Simulation summary

HSE06 predicts that Al3In3Sb2As4 (space group No. 156) (-3% (11-20) biaxial strain, out-of-plane dimension fixed) has a calculated lowest direct bandgap of 1.104 eV, a strain-induced change in total energy of 23.98 meV/atom and an average in-plane stress (σxx + σyy)/2 (tensile > 0) of -4.897 GPa.